First-principles data

| crystal | symmetry | theory | result |
|---|---|---|---|
| CaHf3N4 | P63/mmc | r²SCAN | Hf 5d electron count per atom (filled states) 2.3; occupied Hf 5d band center relative to the Fermi level -4.81 eV; N 2p electron count per atom (filled states) 4.3; occupied N 2p band center relative to the Fermi level -5.01 eV |
| Li$_{4}$TiTe$_{3}$O$_{12}$ | P2 | r²SCAN | O 2p electron count per atom (filled states) 5.0; DOS-weighted average of E − E$_{VBM}$ over occupied O 2p states -3.43 eV |
| C$_{16}$H$_{10}$Cu$_{3}$N$_{7}$S$_{3}$ | P1 | r2SCAN+rVV10 | H 1s electron count per atom (filled states) 0.6; DOS-weighted average of E − E$_{VBM}$ over occupied H 1s states -7.58 eV; S 3p electron count per atom (filled states) 4.4; DOS-weighted average of E − E$_{VBM}$ over occupied S 3p states -4.31 eV |
| Sc$_{4}$Pd$_{3}$ | R-3m | r²SCAN | Sc 3d electron count per atom (filled states) 1.7; occupied Sc 3d band center relative to the Fermi level -2.11 eV; Pd 4d electron count per atom (filled states) 9.3; occupied Pd 4d band center relative to the Fermi level -3.91 eV |